First-principles data

- Th(HF)(HNO3)15(XeF2)14(NO3)XeF3 in Cm: r2SCAN+D4 atomic volume 14.5 Å3/atom
- Zr4AlN2 in Cmcm: DFT-PBEsol atomic volume 15.5 Å3/atom